Relaxed structures from a DFT study of EtCpH adsorbed on Ir(100)

They can include metastable forms and reference structures, such as a clean host or a free molecule. Learned potentials proposed many of the starting structures, and made any amorphous part.

A slab (C7H10Ir80), relaxed in rev-vdW-DF2 with the first 48 atoms held:
97
Lattice="10.9144 0 0 0 10.9144 0 0 0 25" pbc="T T F"
Ir 0 0 6
Ir 2.729 0 6
Ir 5.457 0 6
Ir 8.186 0 6
Ir 0 2.729 6
Ir 2.729 2.729 6
Ir 5.457 2.729 6
Ir 8.186 2.729 6
Ir 0 5.457 6
Ir 2.729 5.457 6
Ir 5.457 5.457 6
Ir 8.186 5.457 6
Ir 0 8.186 6
Ir 2.729 8.186 6
Ir 5.457 8.186 6
Ir 8.186 8.186 6
Ir 1.364 1.364 7.929
Ir 4.093 1.364 7.929
Ir 6.822 1.364 7.929
Ir 9.55 1.364 7.929
Ir 1.364 4.093 7.929
Ir 4.093 4.093 7.929
Ir 6.822 4.093 7.929
Ir 9.55 4.093 7.929
Ir 1.364 6.822 7.929
Ir 4.093 6.822 7.929
Ir 6.822 6.822 7.929
Ir 9.55 6.822 7.929
Ir 1.364 9.55 7.929
Ir 4.093 9.55 7.929
Ir 6.822 9.55 7.929
Ir 9.55 9.55 7.929
Ir 0 0 9.859
Ir 2.729 0 9.859
Ir 5.457 0 9.859
Ir 8.186 0 9.859
Ir 0 2.729 9.859
Ir 2.729 2.729 9.859
Ir 5.457 2.729 9.859
Ir 8.186 2.729 9.859
Ir 0 5.457 9.859
Ir 2.729 5.457 9.859
Ir 5.457 5.457 9.859
Ir 8.186 5.457 9.859
Ir 0 8.186 9.859
Ir 2.729 8.186 9.859
Ir 5.457 8.186 9.859
Ir 8.186 8.186 9.859
Ir 1.368 1.368 11.814
Ir 4.092 1.362 11.829
Ir 6.816 1.367 11.823
Ir 9.551 1.364 11.827
Ir 1.366 4.092 11.813
Ir 4.088 4.091 11.813
Ir 6.818 4.092 11.81
Ir 9.554 4.093 11.813
Ir 1.367 6.818 11.814
Ir 4.092 6.824 11.828
Ir 6.818 6.819 11.825
Ir 9.549 6.824 11.83
Ir 4.094 9.55 11.83
Ir 6.83 9.548 11.816
Ir 1.363 9.55 11.816
Ir 9.543 9.551 11.847
Ir 0.016 0.006 13.641
Ir 2.716 0 13.643
Ir 0.002 2.729 13.639
Ir 2.729 2.729 13.64
Ir 5.454 2.742 13.641
Ir 8.187 2.743 13.633
Ir 5.45 5.442 13.638
Ir 8.186 5.437 13.634
Ir 0.004 5.453 13.637
Ir 2.728 5.457 13.639
Ir 0.016 8.183 13.642
Ir 2.715 8.184 13.644
Ir 8.175 0.016 13.681
Ir 5.482 8.194 13.682
Ir 8.181 8.165 13.701
Ir 5.476 10.897 13.68
C 6.204 8.765 15.636
C 6.17 10.269 15.629
C 7.595 10.734 15.729
C 7.648 8.336 15.8
H 7.432 6.197 16.053
H 9.96 6.685 16.11
H 7.732 0.805 16.192
H 9.447 9.595 16.18
H 5.471 8.266 16.291
H 5.427 10.743 16.289
C 8.362 9.577 16.355
C 7.865 7.059 16.603
C 9.309 6.759 16.998
H 9.37 5.802 17.535
H 7.256 7.155 17.526
H 8.203 9.601 17.459
H 9.722 7.541 17.653

A slab (C7H10Ir80), relaxed in rev-vdW-DF2 with the first 48 atoms held:
97
Lattice="10.9144 0 0 0 10.9144 0 0 0 25" pbc="T T F"
Ir 0 0 6
Ir 2.729 0 6
Ir 5.457 0 6
Ir 8.186 0 6
Ir 0 2.729 6
Ir 2.729 2.729 6
Ir 5.457 2.729 6
Ir 8.186 2.729 6
Ir 0 5.457 6
Ir 2.729 5.457 6
Ir 5.457 5.457 6
Ir 8.186 5.457 6
Ir 0 8.186 6
Ir 2.729 8.186 6
Ir 5.457 8.186 6
Ir 8.186 8.186 6
Ir 1.364 1.364 7.929
Ir 4.093 1.364 7.929
Ir 6.822 1.364 7.929
Ir 9.55 1.364 7.929
Ir 1.364 4.093 7.929
Ir 4.093 4.093 7.929
Ir 6.822 4.093 7.929
Ir 9.55 4.093 7.929
Ir 1.364 6.822 7.929
Ir 4.093 6.822 7.929
Ir 6.822 6.822 7.929
Ir 9.55 6.822 7.929
Ir 1.364 9.55 7.929
Ir 4.093 9.55 7.929
Ir 6.822 9.55 7.929
Ir 9.55 9.55 7.929
Ir 0 0 9.859
Ir 2.729 0 9.859
Ir 5.457 0 9.859
Ir 8.186 0 9.859
Ir 0 2.729 9.859
Ir 2.729 2.729 9.859
Ir 5.457 2.729 9.859
Ir 8.186 2.729 9.859
Ir 0 5.457 9.859
Ir 2.729 5.457 9.859
Ir 5.457 5.457 9.859
Ir 8.186 5.457 9.859
Ir 0 8.186 9.859
Ir 2.729 8.186 9.859
Ir 5.457 8.186 9.859
Ir 8.186 8.186 9.859
Ir 1.365 1.367 11.829
Ir 4.089 1.361 11.815
Ir 6.82 1.363 11.827
Ir 9.556 1.362 11.823
Ir 1.364 4.093 11.83
Ir 4.094 4.093 11.816
Ir 6.827 4.09 11.845
Ir 9.542 4.094 11.814
Ir 1.366 6.82 11.827
Ir 4.09 6.825 11.814
Ir 6.823 6.819 11.829
Ir 9.555 6.826 11.823
Ir 6.818 9.548 11.815
Ir 1.369 9.553 11.812
Ir 4.092 9.552 11.813
Ir 9.552 9.551 11.812
Ir 2.728 0 13.64
Ir 2.741 2.728 13.644
Ir 5.441 2.723 13.642
Ir 2.742 5.459 13.644
Ir 5.443 5.462 13.642
Ir 0.011 8.202 13.637
Ir 2.729 8.187 13.639
Ir 5.452 8.187 13.638
Ir 8.183 8.207 13.64
Ir 0.003 10.901 13.642
Ir 5.455 10.913 13.64
Ir 8.185 10.903 13.634
Ir 8.196 2.714 13.68
Ir 10.894 2.747 13.683
Ir 8.193 5.473 13.689
Ir 10.891 5.451 13.678
C 10.195 3.385 15.631
C 10.176 4.89 15.638
C 8.765 2.932 15.729
C 8.736 5.329 15.784
H 8.87 7.486 15.904
H 8.621 1.951 16.2
H 6.921 4.102 16.157
H 0.018 2.906 16.294
C 8.005 4.101 16.344
H 0.007 5.38 16.283
C 8.453 6.642 16.501
H 7.362 6.798 16.53
H 8.152 4.074 17.448
C 9.031 6.736 17.92
H 10.129 6.672 17.918
H 8.755 7.7 18.371
H 8.643 5.94 18.572

A slab (C7H10Ir80), relaxed in rev-vdW-DF2 with the first 48 atoms held:
97
Lattice="10.9144 0 0 0 10.9144 0 0 0 25" pbc="T T F"
Ir 0 0 6
Ir 2.729 0 6
Ir 5.457 0 6
Ir 8.186 0 6
Ir 0 2.729 6
Ir 2.729 2.729 6
Ir 5.457 2.729 6
Ir 8.186 2.729 6
Ir 0 5.457 6
Ir 2.729 5.457 6
Ir 5.457 5.457 6
Ir 8.186 5.457 6
Ir 0 8.186 6
Ir 2.729 8.186 6
Ir 5.457 8.186 6
Ir 8.186 8.186 6
Ir 1.364 1.364 7.929
Ir 4.093 1.364 7.929
Ir 6.822 1.364 7.929
Ir 9.55 1.364 7.929
Ir 1.364 4.093 7.929
Ir 4.093 4.093 7.929
Ir 6.822 4.093 7.929
Ir 9.55 4.093 7.929
Ir 1.364 6.822 7.929
Ir 4.093 6.822 7.929
Ir 6.822 6.822 7.929
Ir 9.55 6.822 7.929
Ir 1.364 9.55 7.929
Ir 4.093 9.55 7.929
Ir 6.822 9.55 7.929
Ir 9.55 9.55 7.929
Ir 0 0 9.859
Ir 2.729 0 9.859
Ir 5.457 0 9.859
Ir 8.186 0 9.859
Ir 0 2.729 9.859
Ir 2.729 2.729 9.859
Ir 5.457 2.729 9.859
Ir 8.186 2.729 9.859
Ir 0 5.457 9.859
Ir 2.729 5.457 9.859
Ir 5.457 5.457 9.859
Ir 8.186 5.457 9.859
Ir 0 8.186 9.859
Ir 2.729 8.186 9.859
Ir 5.457 8.186 9.859
Ir 8.186 8.186 9.859
Ir 1.367 1.366 11.809
Ir 4.092 1.368 11.811
Ir 6.818 1.366 11.809
Ir 9.55 1.367 11.81
Ir 1.36 4.102 11.817
Ir 4.094 4.089 11.809
Ir 6.826 4.102 11.817
Ir 9.55 4.109 11.819
Ir 1.363 6.821 11.824
Ir 4.093 6.821 11.806
Ir 6.821 6.819 11.822
Ir 1.348 9.537 11.837
Ir 6.837 9.538 11.833
Ir 9.551 9.543 11.836
Ir 4.093 9.554 11.806
Ir 9.551 6.832 11.85
Ir 0.001 0.031 13.63
Ir 2.738 0.006 13.635
Ir 5.451 0.004 13.636
Ir 8.179 0.03 13.629
Ir 0.002 2.725 13.634
Ir 2.73 2.728 13.636
Ir 5.455 2.727 13.637
Ir 8.184 2.725 13.633
Ir 2.746 5.454 13.633
Ir 5.441 5.456 13.636
Ir 2.752 8.182 13.63
Ir 5.436 8.186 13.63
Ir 0.031 5.406 13.676
Ir 8.16 5.407 13.676
Ir 8.143 8.239 13.748
Ir 0.047 8.245 13.776
C 8.81 6.87 15.466
C 10.301 6.884 15.469
C 8.346 8.21 15.842
H 8.26 5.986 15.858
H 10.857 5.998 15.854
C 10.766 8.216 15.9
H 9.536 10.042 16.143
H 1.771 10.322 16.074
H 1.936 7.789 16.239
H 7.376 8.326 16.333
C 9.533 8.971 16.404
C 1.115 8.348 16.727
C 1.552 9.782 17.014
H 9.51 8.905 17.513
H 2.467 9.793 17.623
H 0.777 10.349 17.552
H 0.921 7.833 17.691

A slab (C7H10Ir80), relaxed in rev-vdW-DF2 with the first 48 atoms held:
97
Lattice="10.9144 0 0 0 10.9144 0 0 0 25" pbc="T T F"
Ir 0 0 6
Ir 2.729 0 6
Ir 5.457 0 6
Ir 8.186 0 6
Ir 0 2.729 6
Ir 2.729 2.729 6
Ir 5.457 2.729 6
Ir 8.186 2.729 6
Ir 0 5.457 6
Ir 2.729 5.457 6
Ir 5.457 5.457 6
Ir 8.186 5.457 6
Ir 0 8.186 6
Ir 2.729 8.186 6
Ir 5.457 8.186 6
Ir 8.186 8.186 6
Ir 1.364 1.364 7.929
Ir 4.093 1.364 7.929
Ir 6.822 1.364 7.929
Ir 9.55 1.364 7.929
Ir 1.364 4.093 7.929
Ir 4.093 4.093 7.929
Ir 6.822 4.093 7.929
Ir 9.55 4.093 7.929
Ir 1.364 6.822 7.929
Ir 4.093 6.822 7.929
Ir 6.822 6.822 7.929
Ir 9.55 6.822 7.929
Ir 1.364 9.55 7.929
Ir 4.093 9.55 7.929
Ir 6.822 9.55 7.929
Ir 9.55 9.55 7.929
Ir 0 0 9.859
Ir 2.729 0 9.859
Ir 5.457 0 9.859
Ir 8.186 0 9.859
Ir 0 2.729 9.859
Ir 2.729 2.729 9.859
Ir 5.457 2.729 9.859
Ir 8.186 2.729 9.859
Ir 0 5.457 9.859
Ir 2.729 5.457 9.859
Ir 5.457 5.457 9.859
Ir 8.186 5.457 9.859
Ir 0 8.186 9.859
Ir 2.729 8.186 9.859
Ir 5.457 8.186 9.859
Ir 8.186 8.186 9.859
Ir 1.363 1.362 11.817
Ir 4.096 1.369 11.814
Ir 6.821 1.366 11.811
Ir 9.549 1.367 11.812
Ir 1.362 4.095 11.832
Ir 4.089 4.089 11.826
Ir 6.822 4.088 11.81
Ir 9.557 4.093 11.826
Ir 1.357 6.832 11.821
Ir 4.097 6.813 11.818
Ir 6.823 6.818 11.81
Ir 9.55 6.818 11.832
Ir 9.553 9.547 11.83
Ir 4.094 9.554 11.822
Ir 6.825 9.554 11.812
Ir 1.361 9.542 11.851
Ir 2.736 0.017 13.64
Ir 5.459 0.002 13.638
Ir 8.183 0.012 13.637
Ir 10.908 0.016 13.646
Ir 2.729 2.716 13.642
Ir 5.458 2.73 13.639
Ir 8.186 2.726 13.637
Ir 10.913 2.716 13.646
Ir 8.17 5.432 13.632
Ir 5.472 5.454 13.639
Ir 5.468 8.187 13.625
Ir 8.16 8.203 13.643
Ir 0.008 5.486 13.699
Ir 2.713 5.473 13.677
Ir 2.754 8.171 13.667
Ir 10.896 8.185 13.721
C 2.102 6.164 15.629
C 0.597 6.227 15.66
C 2.603 7.578 15.708
H 8.044 7.774 15.703
C 0.202 7.681 15.829
H 1.504 9.462 16.129
H 3.598 7.693 16.157
H 2.567 5.414 16.287
H 0.098 5.499 16.32
C 1.477 8.382 16.333
H 8.691 6.237 16.367
C 8.612 7.318 16.562
C 9.951 7.998 16.766
H 9.809 9.092 16.786
H 7.951 7.471 17.43
H 1.526 8.255 17.439
H 10.315 7.723 17.777

A slab (C7H10Ir80), relaxed in rev-vdW-DF2 with the first 48 atoms held:
97
Lattice="10.9144 0 0 0 10.9144 0 0 0 25" pbc="T T F"
Ir 0 0 6
Ir 2.729 0 6
Ir 5.457 0 6
Ir 8.186 0 6
Ir 0 2.729 6
Ir 2.729 2.729 6
Ir 5.457 2.729 6
Ir 8.186 2.729 6
Ir 0 5.457 6
Ir 2.729 5.457 6
Ir 5.457 5.457 6
Ir 8.186 5.457 6
Ir 0 8.186 6
Ir 2.729 8.186 6
Ir 5.457 8.186 6
Ir 8.186 8.186 6
Ir 1.364 1.364 7.929
Ir 4.093 1.364 7.929
Ir 6.822 1.364 7.929
Ir 9.55 1.364 7.929
Ir 1.364 4.093 7.929
Ir 4.093 4.093 7.929
Ir 6.822 4.093 7.929
Ir 9.55 4.093 7.929
Ir 1.364 6.822 7.929
Ir 4.093 6.822 7.929
Ir 6.822 6.822 7.929
Ir 9.55 6.822 7.929
Ir 1.364 9.55 7.929
Ir 4.093 9.55 7.929
Ir 6.822 9.55 7.929
Ir 9.55 9.55 7.929
Ir 0 0 9.859
Ir 2.729 0 9.859
Ir 5.457 0 9.859
Ir 8.186 0 9.859
Ir 0 2.729 9.859
Ir 2.729 2.729 9.859
Ir 5.457 2.729 9.859
Ir 8.186 2.729 9.859
Ir 0 5.457 9.859
Ir 2.729 5.457 9.859
Ir 5.457 5.457 9.859
Ir 8.186 5.457 9.859
Ir 0 8.186 9.859
Ir 2.729 8.186 9.859
Ir 5.457 8.186 9.859
Ir 8.186 8.186 9.859
Ir 1.349 1.352 11.834
Ir 4.093 1.369 11.808
Ir 6.837 1.352 11.834
Ir 9.549 1.359 11.835
Ir 1.367 4.094 11.81
Ir 4.092 4.098 11.81
Ir 6.818 4.094 11.81
Ir 9.55 4.096 11.812
Ir 1.36 6.83 11.818
Ir 4.091 6.818 11.809
Ir 6.825 6.83 11.816
Ir 9.55 6.836 11.819
Ir 1.366 9.548 11.822
Ir 6.821 9.548 11.823
Ir 4.093 9.55 11.808
Ir 9.551 9.559 11.848
Ir 2.747 0 13.631
Ir 5.434 -0.001 13.633
Ir 2.736 2.732 13.637
Ir 5.45 2.735 13.635
Ir 0.006 2.759 13.63
Ir 8.179 2.757 13.631
Ir 0.001 5.454 13.634
Ir 2.73 5.456 13.637
Ir 5.455 5.456 13.636
Ir 8.183 5.453 13.634
Ir 2.745 8.184 13.637
Ir 5.44 8.181 13.634
Ir 0.04 0.052 13.749
Ir 0.026 8.137 13.675
Ir 8.156 8.134 13.675
Ir 8.145 0.055 13.761
C 8.787 9.606 15.47
C 10.278 9.603 15.476
C 10.731 0.036 15.841
H 8.234 8.715 15.847
C 8.311 0.025 15.882
H 10.832 8.726 15.874
H 9.514 1.862 16.111
H 6.195 10.611 16.084
H 0.781 0.163 16.338
C 9.533 0.794 16.389
C 7.012 0.195 16.643
H 6.756 1.268 16.664
H 9.559 0.743 17.496
H 7.295 9.465 18.058
C 7.057 10.539 18.067
H 6.078 10.661 18.551
H 7.803 0.135 18.694
